First-principles data

ordered In0.5Ga0.5S [No. 160] by PBE+D3(BJ) → unit-cell parameter a 3.724 Å, unit cell dimension c 23.70 Å, density ρ 4.353 g cm⁻³, mean nearest-neighbour distance 2.442 Å, mean interlayer distance 7.900 Å
ordered Sn0.5Ge0.5Sb2Te4 [No. 8], isolated sheet, 1L by r2SCAN+rVV10 (remark: doubtful) → ionization potential 4.73 eV